With ωB97M-V/SMD//B3LYP-D4, we obtain for aqueous Al(OH)2(H2O)-OSi(OH)3 (before any attack on the bond shown by the dash) a Al-O Wiberg bond order (bond to the leaving group) of 0.56, an intrinsic atomic orbital charge on the central Al of 1.58 e, an intrinsic atomic orbital charge on the leaving O of -1.08 e, a HOMO energy of -10.998 eV and a LUMO energy (may be a diffuse state) of 0.437 eV.
With r²SCAN, we obtain for polar orthorhombic (Pca21) ZrO2 with Ba on 3.12% of the cation sites and compensating vacancies on 1.56% of the O sites ((001) film at -2% biaxial strain, one quasi-random Zr31BaO63 cell, single domain, axis 1 the long one and 3 along the polarization as counted from fluorite) (remark: not checked against measurements) an elastic constant C11 of 408 GPa, an elastic constant C22 of 354 GPa, an elastic constant C33 of 378 GPa, an elastic constant C23 of 133 GPa, an elastic constant C13 of 124 GPa and an elastic constant C12 of 173 GPa.
Calculations on the reaction Mo(EtCp)* → Mo(cyclo[C(CH2CH2)CHCHCHCH])* + H* on Mo(110) with r2SCAN+rVV10//rev-vdW-DF2 (remark: the same calculation in rev-vdW-DF2 missed its lab check) yield an activation barrier from the adsorbed reactant of 0.74 eV.
Calculations on the etch step *Al + *OH + HF(g) + NH3(g) → *Al-F + H2O(g) + NH3(g) (HF turning OH into H2O, with NH3 as the proton's relay) on AlN(0001) with a mixed 3:1 OH:H₂O termination covering all outermost Al atoms (1.00 nm² surface cell) with rev-vdW-DF2//r2SCAN+rVV10 (remark: not checked against measurements; a barrierless path may exist; a higher saddle may lie on the way; other bonds change too; the polar slab has an unscreened field; the saddle covers only a later part of the step; the surface is metastable, as it has a lower form) yield an activation barrier (from the start of the path) of 0.78 eV and a transition-state energy (relative to the separated reactants) of -0.88 eV.
Calculations on the reaction O-H* + MoO2Br2 → O-MoO2Br* + HBr on amorphous Ta2O5 with 4.7 OH per nm² (1.27 nm² cell, gas at 10 Pa) with transition-state theory on HSE06-D3(BJ)//r2SCAN+rVV10 (remark: r2SCAN+rVV10 missed its lab check on sticking probabilities; a lower path may exist; one patch of a glass that a learned potential made; the slab has a lower form; with estimated vibrations) yield a log10 of the reaction probability per collision (250 °C) of 0.0.
With scalar-relativistic Hartree-Fock, we obtain for the isolated neutral Kr–Os diatomic system (lowest electronic state found, relative to the separated-atom limit) (remark: not checked against measurements; lacks spin-orbit coupling, which matters here) an interaction energy (1.8 Å apart) of 10.13 eV, an interaction energy (2 Å apart) of 5.165 eV, an interaction energy (2.2 Å apart) of 2.858 eV, an interaction energy (2.4 Å apart) of 1.742 eV, an interaction energy (2.6 Å apart) of 1.143 eV and an interaction energy (2.8 Å apart) of 0.770 eV.
Calculations on a phosphorus atom occupying a silicon lattice site in hafnon (hafnium orthosilicate) (charge -2, spin 1/2, about C1 symmetry, nucleus: P with 3 O at 1.66 to 1.80 Å and 1 Si at 2.44 Å, part of the defect and with the most spin) with DD-PBE0 on HSE06 geometries (remark: this charge is never the stable one; the isotropic part lacks core polarization) yield an isotropic ³¹P hyperfine coupling a of 1891 MHz and an axial ³¹P hyperfine coupling b (A∥ = a + 2b) of 189 MHz.
Calculations on P42/nmc-phase ZrO₂ whose cation sites are 6.25% La and whose O sites are 1.56% vacant, the vacancies compensating the dopant (ε_xx = ε_yy = -3% referred to the polar phase's (111) plane, this phase's own lowest-energy orientation, one SQS realization, Zr₃₀La₂O₆₃) with r2SCAN+rVV10 (remark: the tetragonal cell is distorted, and is tetragonal only on average) yield a density of 5.960 g/cm³ and an effective polar phonon frequency of 226 cm-1.